According to PET-OMAD-S (machine-learned potential), tetragonal CuAu2In (P4/mmm) (remark: without LO-TO splitting) has an ω_max(Γ) of 161 cm^-1. According to PBEsol, RbSnGaF6 (P1) (remark: without LO-TO splitting) has an ω_max(Γ) of 530 cm^-1. At the PET-OMat-S (machine-learned potential) level, orthorhombic Ti2VMoSi4 (Pmm2) (remark: without LO-TO splitting) shows an ω_max(Γ) of 422 cm^-1. According to PBEsol, CsKAuBi (Ama2) (remark: without LO-TO splitting) has an ω_max(Γ) of 151 cm^-1.